Relaxed structures from a DFT study of interstitial O near the interface of amorphous Al2O3 on β-Ga2O3(-201)

They can include metastable forms and reference structures, such as a clean host or a free molecule. Learned potentials proposed many of the starting structures, and made any amorphous part.

A periodic cell (Al48Ga60O163), relaxed in HSE06:
271
Lattice="10.5862 0 0 0.3246 10.5813 0 0 0 25.3893" pbc="T T T"
Al 0.456 9.936 0.012
Ga 5.963 8.678 0.104
Ga 3.668 6.65 0.205
Ga 9.867 2.252 0.341
Ga 7.824 0.139 0.412
Ga 1.68 4.234 0.429
O 3.367 4.848 0.814
O 5.439 6.934 0.761
O 7.598 9.071 1.02
O 0.979 2.666 1.066
O 0.393 5.514 1.059
O 4.763 9.947 1.095
O 9.585 0.462 1.166
O 3.884 1.904 1.236
O 6.2 4.007 1.163
O 8.381 6.114 1.158
O 6.645 1.425 1.264
O 2.602 7.684 1.272
O 10.473 8.487 1.304
O 1.839 10.419 1.295
O 8.805 3.369 1.418
Ga 6.44 5.873 1.996
Ga 4.331 3.753 2.079
Ga 3.205 9.27 2.138
Ga 2.071 1.592 2.206
Ga 1.028 7.182 2.229
Ga 8.683 8.022 2.173
Ga 5.066 0.784 2.416
Ga 7.261 2.884 2.484
Ga 9.359 4.941 2.476
Ga 10.83 10.099 2.611
O 2.754 3.204 3.146
O 4.927 5.306 3.107
O 7.112 7.344 3.124
O 9.879 6.711 3.249
O 3.301 0.369 3.268
O 5.504 2.51 3.349
O 7.66 4.61 3.374
O 2.068 6.026 3.411
O 4.283 8.176 3.393
O 1.472 8.82 3.384
O 9.242 9.448 3.446
O 0.622 1.067 3.453
O 10.52 3.924 3.548
O 6.461 10.242 3.508
O 8.318 1.755 3.616
Ga 3.775 6.492 3.937
Ga 1.652 4.356 4.044
Ga 5.983 8.518 3.974
Ga 10.015 2.256 4.115
Ga 7.791 0.095 4.181
Ga 3.158 0.487 5.121
Ga 9.74 6.879 5.122
Ga 5.381 2.599 5.217
Ga 7.564 4.728 5.223
Ga 1.361 8.929 5.223
O 4.863 0.901 5.66
O 9.27 5.199 5.705
O 0.844 7.255 5.717
O 3.052 9.392 5.709
O 7.071 3.045 5.802
O 3.666 6.583 5.849
O 2.052 1.693 5.938
O 1.503 4.487 5.913
O 5.864 8.655 5.862
O 10.784 10.145 5.947
O 7.658 0.278 6.035
O 9.91 2.388 5.961
O 4.234 3.797 5.971
O 6.416 5.925 5.954
O 8.603 8.049 5.958
Ga 4.849 5.368 6.939
Ga 4.05 8.302 6.931
Ga 6.186 10.335 6.867
Ga 0.543 1.096 6.985
Ga 8.263 2.05 6.961
Ga 2.642 3.242 6.951
Ga 10.326 4.174 6.978
Ga 1.895 6.227 6.952
Ga 7.06 7.448 6.97
Ga 9.242 9.588 7
O 2.501 7.756 7.949
O 4.655 9.815 7.934
O 9.474 0.742 7.982
O 5.933 1.296 8.039
O 0.919 2.918 7.98
O 8.814 3.626 7.988
O 3.112 5.027 7.99
O 0.362 5.678 7.998
O 5.274 7.106 7.965
O 7.442 9.229 7.979
O 1.574 0.018 8.198
O 5.896 4.303 8.207
O 8.079 6.392 8.225
O 10.266 8.502 8.214
O 3.56 2.208 8.251
O 7.236 1.619 8.486
Ga 3.255 0.464 8.766
Ga 7.594 4.708 8.814
Ga 9.768 6.835 8.798
Ga 1.37 8.946 8.777
Ga 5.171 2.783 8.868
Ga 9.198 0.929 9.837
Ga 0.816 3.051 9.848
Ga 5.185 7.253 9.84
Ga 7.355 9.383 9.849
Ga 2.979 5.178 9.866
O 0.33 1.365 10.387
O 2.51 3.494 10.426
O 4.687 5.581 10.424
O 6.874 7.695 10.405
O 9.053 9.817 10.387
O 3.147 0.634 10.625
O 4.027 8.44 10.627
O 1.265 9.093 10.632
O 5.296 2.789 10.698
O 10.252 4.246 10.652
O 7.489 4.879 10.676
O 1.839 6.361 10.675
O 9.675 6.99 10.661
O 6.216 10.575 10.652
O 8.148 2.094 10.801
Ga 1.36 0.298 11.618
Ga 4.658 9.995 11.635
Ga 6.517 1.536 11.667
Ga 3.542 2.429 11.705
Ga 8.708 3.681 11.705
Ga 5.714 4.544 11.74
Ga 0.276 5.778 11.694
Ga 7.901 6.644 11.697
Ga 2.468 7.893 11.67
Ga 10.089 8.756 11.66
O 1.992 1.822 12.639
O 8.529 8.193 12.646
O 10.706 10.313 12.61
O 4.74 1.189 12.731
O 4.133 3.986 12.686
O 6.333 6.096 12.692
O 2.879 9.624 12.668
O 6.928 3.322 12.767
O 9.125 5.429 12.781
O 0.685 7.553 12.787
O 5.69 8.927 12.848
O 7.522 0.457 12.884
O 9.743 2.619 12.903
O 1.314 4.701 12.873
O 3.473 6.866 12.958
Ga 9.227 0.93 13.346
Ga 0.854 3.022 13.42
Ga 7.377 9.358 13.426
Ga 2.976 5.178 13.477
Ga 5.171 7.288 13.471
Al 2.796 9.745 14.438
Al 4.679 1.217 14.534
Al 6.89 3.392 14.559
Al 9.145 5.502 14.607
Al 0.562 7.652 14.602
O 4.452 10.161 14.948
O 6.301 1.77 15.021
O 1.304 0.259 15.149
O 8.548 3.888 15.096
O 0.194 5.985 15.121
O 9.098 0.992 15.192
O 0.766 2.933 15.246
O 5.671 4.544 15.226
O 2.163 8.25 15.158
O 2.889 5.059 15.281
O 8.022 6.686 15.321
O 5.348 7.382 15.314
O 7.272 9.493 15.266
O 3.537 2.316 15.372
O 9.991 8.766 15.402
Al 6.444 6.085 15.933
Al 1.868 1.719 16.023
Al 7.321 0.679 16.116
Al 4.068 3.907 16.114
Al 9.652 2.736 16.219
Al 5.571 9.059 16.169
Al 10.508 10.366 16.172
Al 8.465 8.305 16.432
Al 1.367 5.159 16.453
Al 2.34 8.318 16.962
O 5.647 0.124 17.067
O 0.116 1.379 17.129
O 7.982 2.259 17.075
O 10.485 4.181 17.193
O 8.725 10.209 17.24
O 1.508 6.791 17.348
O 6.753 8.076 17.34
O 3.951 9.047 17.258
O 2.661 4.184 17.441
O 6.936 5.253 17.399
O 1.043 9.464 17.451
O 2.61 1.032 17.554
O 5.1 3.526 17.678
O 9.312 7.198 17.709
Al 4.096 0.135 17.916
Al 6.979 3.407 18.091
Al 1.081 0.427 18.286
Al 8.213 5.949 18.363
Al 3.816 4.117 18.735
Al 0.33 7.42 18.69
Al 7.789 0.539 18.816
Al 10.214 4.106 18.92
O 8.463 4.26 18.985
Al 6.629 8.27 19.111
O 6.623 1.916 19.169
O 10.696 5.747 19.559
O 2.106 7.906 19.629
O 4.366 0.44 19.666
O 4.171 5.561 19.674
O 7.481 6.806 19.721
O 4.924 8.338 19.712
O 7.545 9.631 19.703
O 9.133 0.684 19.895
O 0.454 2.874 19.863
O 10.305 8.585 19.921
O 1.159 0.176 19.955
O 3.482 2.937 20.006
Al 3.609 7.177 20.12
Al 5.213 2.063 20.279
Al 1.931 3.062 20.818
Al 1.23 9.107 20.84
Al 4.411 9.71 20.792
Al 10.518 1.272 20.901
Al 9.057 9.602 20.859
O 5.804 3.715 20.978
Al 5.025 5.295 21.345
Al 0.319 5.813 21.305
Al 7.984 6.489 21.392
O 1.659 4.653 21.667
O 9.234 5.23 21.84
O 4.09 6.861 21.803
O 2.912 9.424 21.762
O 8.646 8.024 21.916
O 10.596 10.237 21.917
O 5.402 1.47 21.975
O 1.561 1.822 21.954
O 0.899 7.31 22.002
O 6.405 6.236 22.073
O 5.536 9.318 22.083
O 9.484 2.203 22.241
O 8.141 10.532 22.324
Al 6.157 0.063 22.745
Al 5.601 3.13 22.763
O 4.285 4.407 22.772
Al 5.481 7.643 22.816
Al 8.88 3.728 22.9
Al 9.258 0.637 23.208
Al 2.642 4.754 23.163
O 7.185 3.692 23.496
Al 3.1 9.405 23.55
Al 1.728 1.714 23.674
Al 0.972 7.364 23.73
Al 8.622 8.294 23.659
O 6.915 7.965 23.979
O 3.047 0.527 24.099
O 2.048 3.404 24.142
O 2.191 6.126 24.21
O 9.857 7.037 24.237
O 4.265 8.158 24.181
O 1.522 8.944 24.255
O 0.229 1.021 24.354
O 5.267 2.41 24.409
O 9.736 4.139 24.414
O 9.411 9.722 24.398
O 6.194 10.493 24.498
O 8.251 1.664 24.681
Al 4.487 0.963 25.141
Al 6.814 2.868 25.147
Al 9.577 5.653 25.292

A periodic cell (Al48Ga60O163, charge -1, net moment 1 μB), relaxed in HSE06:
271
Lattice="10.5862 0 0 0.3246 10.5813 0 0 0 25.3893" pbc="T T T"
Al 0.461 9.918 0.006
Ga 5.971 8.67 0.105
Ga 3.684 6.629 0.218
Ga 9.872 2.231 0.341
Ga 7.824 0.136 0.403
Ga 1.698 4.212 0.442
O 3.382 4.832 0.817
O 5.456 6.922 0.755
O 0.41 5.494 1.048
O 7.621 9.054 0.989
O 0.986 2.645 1.057
O 8.41 6.129 1.135
O 4.769 9.941 1.077
O 9.592 0.446 1.151
O 6.652 1.432 1.236
O 3.889 1.896 1.234
O 6.202 4.007 1.156
O 2.618 7.673 1.268
O 10.503 8.467 1.275
O 1.841 10.405 1.284
O 8.803 3.377 1.376
Ga 6.458 5.865 2.005
Ga 4.348 3.744 2.107
Ga 8.705 7.997 2.141
Ga 3.221 9.26 2.136
Ga 2.077 1.582 2.205
Ga 1.05 7.173 2.237
Ga 5.063 0.797 2.433
Ga 7.264 2.891 2.485
Ga 9.391 4.932 2.451
Ga 10.859 10.086 2.599
O 2.754 3.195 3.14
O 4.939 5.307 3.112
O 7.128 7.345 3.115
O 3.286 0.351 3.244
O 9.911 6.699 3.233
O 5.516 2.509 3.347
O 7.676 4.651 3.315
O 2.087 6.007 3.413
O 4.296 8.162 3.39
O 1.493 8.807 3.384
O 9.279 9.408 3.403
O 6.49 10.21 3.422
O 0.634 1.056 3.458
O 8.36 1.725 3.524
O 10.536 3.905 3.532
Ga 3.79 6.481 3.964
Ga 5.995 8.516 3.975
Ga 7.819 0.068 4.089
Ga 10.017 2.245 4.127
Ga 1.663 4.34 4.068
Ga 3.138 0.49 5.105
Ga 9.774 6.872 5.112
Ga 7.584 4.789 5.171
Ga 1.39 8.918 5.231
Ga 5.449 2.556 5.285
O 4.872 0.834 5.502
O 7.18 3.078 5.603
O 9.299 5.197 5.675
O 0.874 7.242 5.712
O 3.077 9.387 5.708
O 7.729 0.179 5.907
O 1.531 4.462 5.929
O 3.686 6.568 5.866
O 5.876 8.659 5.858
O 2.087 1.691 5.988
O 9.912 2.379 5.962
O 4.279 3.776 5.982
O 6.43 5.936 5.964
O 8.627 8.016 5.957
O 10.827 10.137 5.96
Ga 6.225 10.404 6.821
Ga 4.089 8.324 6.94
Ga 0.508 1.12 6.986
Ga 8.117 2.031 6.968
Ga 2.728 3.215 7.019
Ga 10.326 4.137 6.953
Ga 4.885 5.333 6.973
Ga 1.918 6.21 6.956
Ga 7.068 7.465 6.973
Ga 9.244 9.586 6.953
O 6.292 1.567 7.414
O 9.336 0.768 7.929
O 8.769 3.599 7.938
O 2.514 7.775 7.941
O 4.708 9.882 7.926
O 0.942 2.905 7.994
O 3.12 5.014 7.995
O 0.356 5.662 7.984
O 5.277 7.114 7.976
O 7.437 9.252 7.962
O 1.565 0.053 8.207
O 5.923 4.293 8.246
O 8.09 6.404 8.233
O 10.27 8.517 8.204
O 3.776 2.187 8.282
Ga 3.261 0.5 8.761
Ga 5.54 2.568 8.835
Ga 7.61 4.721 8.822
Ga 9.783 6.845 8.785
Ga 1.374 8.967 8.764
O 7.307 1.789 9.289
Ga 9.058 0.979 9.81
Ga 5.164 7.245 9.85
Ga 7.312 9.394 9.831
Ga 0.766 3.044 9.859
Ga 2.987 5.138 9.869
O 0.239 1.362 10.348
O 2.466 3.474 10.421
O 4.672 5.582 10.446
O 6.852 7.699 10.401
O 9.002 9.832 10.381
O 3.094 0.627 10.627
O 3.993 8.43 10.625
O 1.236 9.096 10.625
O 5.281 2.771 10.73
O 10.216 4.244 10.675
O 7.493 4.865 10.694
O 1.834 6.341 10.667
O 9.665 6.994 10.655
O 6.144 10.549 10.665
O 8.252 2 11.186
Ga 1.299 0.313 11.588
Ga 10.05 8.778 11.638
Ga 4.601 9.979 11.648
Ga 6.454 1.511 11.705
Ga 3.525 2.421 11.668
Ga 5.691 4.521 11.742
Ga 0.267 5.784 11.684
Ga 7.873 6.647 11.687
Ga 2.435 7.887 11.661
Ga 8.694 3.73 11.811
O 1.958 1.824 12.618
O 8.505 8.188 12.642
O 10.648 10.343 12.596
O 4.096 3.979 12.688
O 6.306 6.1 12.685
O 2.841 9.625 12.666
O 4.696 1.18 12.752
O 6.891 3.38 12.834
O 9.103 5.453 12.806
O 0.663 7.562 12.778
O 1.292 4.716 12.885
O 5.645 8.915 12.867
O 7.42 0.441 12.975
O 9.739 2.697 13.04
O 3.439 6.871 12.969
Ga 9.146 0.987 13.274
Ga 7.339 9.322 13.441
Ga 0.875 3.03 13.45
Ga 2.957 5.18 13.476
Ga 5.141 7.272 13.477
Al 2.776 9.751 14.43
Al 4.659 1.223 14.546
Al 6.853 3.42 14.604
Al 9.12 5.51 14.629
Al 0.544 7.653 14.588
O 4.426 10.168 14.964
O 1.288 0.266 15.149
O 6.269 1.794 15.064
O 10.758 5.991 15.13
O 9.072 1.001 15.172
O 8.512 3.91 15.152
O 2.142 8.255 15.154
O 0.785 2.959 15.283
O 5.636 4.573 15.264
O 2.866 5.061 15.285
O 7.997 6.697 15.338
O 5.316 7.386 15.324
O 7.246 9.475 15.284
O 3.521 2.32 15.388
O 9.973 8.764 15.392
Al 1.86 1.719 16.035
Al 6.42 6.112 15.971
Al 7.319 0.675 16.099
Al 4.048 3.916 16.123
Al 10.494 10.374 16.136
Al 9.636 2.732 16.218
Al 5.549 9.059 16.173
Al 1.348 5.149 16.448
Al 8.452 8.31 16.431
Al 2.322 8.315 16.952
O 5.632 0.11 17.082
O 0.097 1.372 17.125
O 7.978 2.238 17.106
O 10.468 4.184 17.205
O 8.713 10.198 17.228
O 1.496 6.787 17.349
O 6.731 8.051 17.344
O 3.93 9.041 17.266
O 6.923 5.249 17.419
O 1.021 9.456 17.442
O 2.653 4.191 17.452
O 2.59 1.024 17.563
O 5.09 3.518 17.692
O 9.301 7.199 17.712
Al 4.078 0.128 17.923
Al 6.969 3.404 18.105
Al 1.054 0.413 18.28
Al 8.207 5.946 18.37
Al 3.81 4.118 18.743
Al 0.322 7.42 18.685
Al 7.788 0.55 18.796
Al 10.205 4.106 18.928
O 8.456 4.259 18.999
Al 6.625 8.272 19.111
O 6.616 1.915 19.182
O 10.692 5.747 19.562
O 2.103 7.905 19.631
O 4.354 0.442 19.671
O 4.169 5.563 19.678
O 7.477 6.809 19.726
O 4.921 8.341 19.713
O 7.545 9.635 19.691
O 9.136 0.683 19.877
O 0.451 2.874 19.867
O 10.302 8.583 19.918
O 1.156 0.171 19.951
O 3.476 2.94 20.015
Al 3.607 7.179 20.121
Al 5.205 2.063 20.283
Al 1.925 3.061 20.824
Al 1.228 9.103 20.841
Al 9.053 9.606 20.85
Al 4.41 9.71 20.794
Al 10.516 1.269 20.896
O 5.801 3.714 20.98
Al 5.023 5.294 21.348
Al 0.317 5.814 21.307
Al 7.983 6.49 21.393
O 1.656 4.651 21.672
O 9.231 5.229 21.834
O 4.093 6.863 21.802
O 2.914 9.423 21.763
O 8.646 8.024 21.913
O 10.595 10.236 21.907
O 5.398 1.469 21.975
O 1.563 1.816 21.955
O 0.905 7.31 21.998
O 6.405 6.233 22.073
O 5.542 9.317 22.078
O 9.486 2.2 22.228
O 8.143 10.54 22.307
Al 6.162 0.064 22.74
Al 5.604 3.127 22.769
O 4.286 4.406 22.774
Al 5.485 7.643 22.817
Al 8.883 3.722 22.895
Al 9.26 0.635 23.205
Al 2.643 4.747 23.169
O 7.19 3.686 23.495
Al 3.113 9.402 23.552
Al 1.737 1.706 23.676
Al 0.987 7.359 23.728
Al 8.63 8.282 23.66
O 6.92 7.958 23.971
O 3.061 0.523 24.096
O 2.059 3.394 24.144
O 2.204 6.124 24.206
O 9.872 7.028 24.222
O 4.277 8.155 24.177
O 1.534 8.941 24.244
O 0.237 1.012 24.344
O 5.274 2.403 24.407
O 9.755 4.14 24.387
O 9.422 9.712 24.379
O 6.209 10.488 24.49
O 8.265 1.651 24.661
Al 4.502 0.952 25.15
Al 6.822 2.858 25.157
Al 9.598 5.643 25.278

A periodic cell (Al48Ga60O163, charge -1, net moment 1 μB), relaxed in HSE06:
271
Lattice="10.5862 0 0 0.3246 10.5813 0 0 0 25.3893" pbc="T T T"
Al 0.47 9.922 0.006
Ga 5.978 8.675 0.105
Ga 3.69 6.633 0.223
Ga 9.878 2.233 0.342
Ga 7.83 0.142 0.404
Ga 1.707 4.213 0.448
O 3.388 4.837 0.825
O 5.462 6.927 0.754
O 0.415 5.495 1.046
O 7.627 9.061 0.991
O 9.601 0.449 1.15
O 0.99 2.647 1.063
O 8.422 6.143 1.12
O 4.777 9.948 1.08
O 6.657 1.438 1.236
O 3.894 1.902 1.239
O 6.203 4.011 1.16
O 2.624 7.68 1.272
O 10.512 8.473 1.273
O 1.851 10.409 1.289
O 8.803 3.38 1.369
Ga 6.464 5.87 2.004
Ga 4.355 3.747 2.119
Ga 8.709 8 2.139
Ga 3.233 9.266 2.138
Ga 2.086 1.584 2.21
Ga 1.056 7.182 2.241
Ga 5.071 0.807 2.44
Ga 9.403 4.938 2.429
Ga 7.264 2.897 2.495
Ga 10.865 10.09 2.597
O 2.755 3.201 3.143
O 4.945 5.313 3.116
O 7.131 7.353 3.114
O 9.92 6.699 3.227
O 3.298 0.357 3.254
O 7.683 4.682 3.284
O 5.521 2.508 3.36
O 2.089 6.012 3.416
O 4.297 8.166 3.391
O 1.49 8.813 3.393
O 9.286 9.41 3.402
O 6.492 10.215 3.425
O 0.643 1.056 3.462
O 8.377 1.714 3.502
O 10.534 3.912 3.531
Ga 3.792 6.485 3.966
Ga 5.996 8.522 3.982
Ga 7.822 0.065 4.084
Ga 10.024 2.248 4.113
Ga 1.663 4.346 4.069
Ga 3.156 0.491 5.116
Ga 7.586 4.834 5.135
Ga 9.789 6.869 5.104
Ga 1.381 8.933 5.24
Ga 5.489 2.553 5.329
O 4.884 0.832 5.54
O 7.234 3.105 5.496
O 9.303 5.198 5.68
O 0.879 7.251 5.717
O 3.067 9.395 5.714
O 7.746 0.2 5.904
O 1.527 4.461 5.931
O 3.683 6.563 5.866
O 8.632 8.014 5.922
O 5.868 8.661 5.855
O 2.079 1.689 5.981
O 9.922 2.377 5.959
O 4.291 3.773 5.988
O 6.424 5.931 5.973
O 10.819 10.149 5.997
Ga 8.165 2.061 6.863
Ga 4.101 8.315 6.915
Ga 6.247 10.461 6.891
Ga 0.517 1.123 7.002
Ga 2.722 3.215 6.998
Ga 10.308 4.147 6.978
Ga 4.884 5.324 6.993
Ga 1.919 6.211 6.956
Ga 7.064 7.477 6.953
Ga 9.225 9.573 6.952
O 6.369 1.735 7.321
O 2.519 7.772 7.941
O 7.455 9.202 7.908
O 4.701 9.861 7.916
O 9.265 0.806 7.975
O 0.92 2.898 7.994
O 8.73 3.574 7.962
O 3.109 5.005 7.996
O 0.348 5.667 7.986
O 5.268 7.098 7.974
O 1.551 0.054 8.233
O 3.738 2.156 8.249
O 8.089 6.398 8.206
O 10.268 8.52 8.205
O 5.894 4.256 8.284
Ga 3.266 0.469 8.776
Ga 5.478 2.493 8.825
Ga 7.576 4.739 8.806
Ga 9.767 6.852 8.783
Ga 1.376 8.952 8.766
O 6.311 0.758 9.235
Ga 9.136 0.951 9.841
Ga 5.169 7.272 9.847
Ga 7.282 9.502 9.789
Ga 0.784 3.045 9.86
Ga 2.988 5.14 9.869
O 0.274 1.361 10.382
O 2.481 3.467 10.419
O 4.663 5.608 10.444
O 6.854 7.754 10.365
O 9.01 9.838 10.381
O 3.135 0.612 10.643
O 10.216 4.247 10.64
O 1.243 9.089 10.63
O 8.059 2.155 10.72
O 5.288 2.785 10.722
O 7.477 4.92 10.678
O 1.821 6.327 10.672
O 9.658 7.005 10.652
O 3.987 8.43 10.654
O 6.252 10.393 11.088
Ga 1.325 0.293 11.602
Ga 10.039 8.768 11.636
Ga 6.476 1.556 11.72
Ga 3.534 2.418 11.691
Ga 8.666 3.697 11.695
Ga 5.682 4.534 11.709
Ga 0.239 5.78 11.684
Ga 7.85 6.681 11.666
Ga 2.427 7.862 11.667
Ga 4.565 9.951 11.744
O 1.949 1.82 12.618
O 8.478 8.216 12.636
O 10.682 10.306 12.61
O 4.099 3.992 12.68
O 6.302 6.09 12.684
O 2.833 9.621 12.694
O 4.669 1.226 12.802
O 6.914 3.336 12.779
O 9.101 5.443 12.778
O 0.655 7.554 12.782
O 9.706 2.614 12.879
O 1.266 4.698 12.875
O 7.515 0.521 12.963
O 3.423 6.855 12.985
O 5.586 8.891 12.993
Ga 9.232 0.926 13.372
Ga 0.818 3.014 13.405
Ga 7.303 9.397 13.373
Ga 2.931 5.16 13.47
Ga 5.129 7.223 13.52
Al 2.773 9.752 14.46
Al 4.643 1.241 14.579
Al 6.869 3.401 14.565
Al 9.127 5.506 14.597
Al 0.547 7.657 14.593
O 4.41 10.189 15.003
O 6.272 1.792 15.062
O 8.529 3.893 15.106
O 10.759 5.994 15.126
O 1.273 0.26 15.164
O 9.097 1.008 15.215
O 0.733 2.923 15.236
O 5.652 4.553 15.241
O 2.145 8.254 15.171
O 2.857 5.056 15.282
O 8.004 6.684 15.33
O 7.251 9.499 15.253
O 3.5 2.336 15.406
O 5.31 7.355 15.367
O 9.979 8.77 15.402
Al 1.837 1.723 16.036
Al 6.433 6.083 15.958
Al 7.305 0.669 16.11
Al 4.047 3.923 16.126
Al 9.637 2.734 16.219
Al 5.561 9.057 16.168
Al 10.492 10.366 16.186
Al 8.451 8.304 16.413
Al 1.353 5.172 16.454
Al 2.332 8.32 16.971
O 5.645 0.117 17.084
O 0.115 1.385 17.145
O 7.981 2.251 17.1
O 10.485 4.182 17.195
O 8.722 10.207 17.234
O 6.755 8.077 17.341
O 3.942 9.041 17.279
O 6.934 5.248 17.416
O 1.497 6.796 17.354
O 2.657 4.212 17.459
O 1.029 9.461 17.464
O 2.6 1.028 17.561
O 5.094 3.53 17.688
O 9.309 7.201 17.706
Al 4.087 0.132 17.921
Al 6.976 3.41 18.101
Al 1.075 0.424 18.295
Al 8.217 5.951 18.367
Al 3.817 4.128 18.745
Al 0.323 7.428 18.686
Al 7.798 0.557 18.805
Al 10.22 4.111 18.922
O 8.47 4.264 18.992
Al 6.64 8.282 19.109
O 6.624 1.924 19.181
O 10.703 5.753 19.559
O 2.118 7.915 19.628
O 4.365 0.449 19.669
O 4.181 5.571 19.68
O 7.488 6.815 19.722
O 4.938 8.347 19.715
O 7.557 9.644 19.697
O 9.149 0.692 19.88
O 0.463 2.882 19.867
O 10.312 8.589 19.921
O 1.171 0.178 19.962
O 3.486 2.947 20.015
Al 3.621 7.188 20.123
Al 5.214 2.07 20.285
Al 1.936 3.07 20.827
Al 1.24 9.106 20.844
Al 4.423 9.717 20.795
Al 10.527 1.276 20.903
Al 9.064 9.614 20.855
O 5.811 3.721 20.982
Al 0.327 5.821 21.306
Al 5.033 5.301 21.351
Al 7.992 6.497 21.391
O 1.665 4.659 21.675
O 9.241 5.236 21.831
O 4.104 6.87 21.804
O 2.927 9.429 21.765
O 8.656 8.031 21.912
O 10.604 10.241 21.91
O 5.407 1.476 21.977
O 1.573 1.826 21.959
O 0.919 7.318 21.994
O 6.416 6.239 22.073
O 5.553 9.324 22.079
O 9.495 2.206 22.23
O 8.152 10.546 22.309
Al 6.172 0.071 22.743
Al 5.614 3.133 22.773
O 4.295 4.411 22.775
Al 5.496 7.65 22.819
Al 8.891 3.729 22.895
Al 9.269 0.641 23.209
Al 2.652 4.753 23.173
O 7.2 3.692 23.498
Al 3.126 9.411 23.553
Al 1.748 1.712 23.68
Al 1.002 7.369 23.723
Al 8.64 8.289 23.659
O 6.932 7.964 23.972
O 3.072 0.531 24.099
O 2.068 3.401 24.149
O 2.217 6.133 24.207
O 9.888 7.038 24.214
O 4.289 8.165 24.179
O 1.547 8.949 24.244
O 0.247 1.018 24.346
O 5.284 2.408 24.41
O 9.766 4.149 24.383
O 9.432 9.718 24.38
O 6.218 10.494 24.493
O 8.273 1.655 24.661
Al 4.513 0.958 25.156
Al 6.831 2.865 25.163
Al 9.61 5.654 25.268
